{"formula": "free-standing (100) slab of antipolar orthorhombic (Pbca) ZrO2 with 6 cation layers", "case": "indexed on a 10.1 × 5.3 × 5.1 Å cell, with 1 × (O replaced by 2 F) on each face per 27 Å² cell", "xc": "one-shot HSE06 on r2SCAN+rVV10 orbitals and geometries", "remark": "not checked against measurements; the k-mesh can miss a band edge", "electron affinity (EA) based on the bulk conduction band edge, averaged over the top and bottom surfaces [eV]": 4.18}
{"formula": "m-Hf0.5Zr0.5O2 (110) slab in vacuum (P21/c, 8 cation layers)", "case": "Hf and Zr in alternate planes, at +3% biaxial strain, bare", "xc": "one-shot HSE06 on r2SCAN+rVV10 orbitals and geometries", "remark": "not checked against measurements; the k-mesh can miss a band edge", "electron affinity (EA) based on the bulk conduction band edge, averaged over the top and bottom surfaces [eV]": 1.32}
{"formula": "a free-standing (-111) film of 5 cation layers cut from monoclinic (P21/c) HfO2", "case": "with 3 NH3 taken up on each face per 44 Å² cell", "xc": "one-shot HSE06 on r2SCAN+rVV10 orbitals and geometries", "remark": "not checked against measurements; sensitive to the arrangement of H; the k-mesh can miss a band edge", "electron affinity (EA) based on the bulk conduction band edge, averaged over the top and bottom surfaces [eV]": -0.55}